Simulation summary

According to r²SCAN+U, Nb2Ti3Cr2O13 (P2/m, no. 10) has a magnetization M of 0.0 μB per atom.